B3LYP-D4/C-PCM with no outer waters gives [Cr(C2H4NO2)(H2O)4]²⁺ in aqueous solution (octahedral, quartet, ligand bound by 1 amine N and 1 carboxyl O; ligand, in any protonation state: glycinate) a bond length r(Cr–O) to the ligand's carboxyl group of 1.916 Å, a Cr–N(amine) distance of 2.051 Å, a shortest bond distance between chromium and an aqua ligand of 2.011 Å and a longest Cr–O(H2O) bond of 2.037 Å.